Calculated properties

AgIn₃Ni₂ (Cmmm)
functional: DFT-PBEsol
remark: without LO-TO splitting
ω_max(Γ): 236 cm⁻¹